First-principles data

Compound, Space group, Functional, Enthalpy of formation [eV atom⁻¹]
Li4FeP6O18, "P1, triclinic", r²SCAN+U, -2.42
Ca6Au3Zn, "P21/m, monoclinic", r²SCAN, -0.54